Within r2SCAN+U, Y2CuB4O10 (P2_1/c) is found to have an Y 4d electron count per atom (filled states) of 1.1, a VBM-referenced center of mass of the occupied Y 4d partial DOS of -3.30 eV, a Cu 3d electron count per atom (filled states) of 9.2, a VBM-referenced center of mass of the occupied Cu 3d partial DOS of -3.43 eV, a B 2p electron count per atom (filled states) of 1.0 and a VBM-referenced center of mass of the occupied B 2p partial DOS of -5.74 eV.